DFT-r2SCAN run on hafnium nickel silicide (HfNi2Si2) (space group I4/mmm), (103) surface, nonmagnetic calculation finished: γ_surf = 1.79 J m⁻²
DFT-r2SCAN run on Ce2Co15Ga2 (space group R-3m), (01-12) surface finished: γ_surf = 1.97 J m⁻²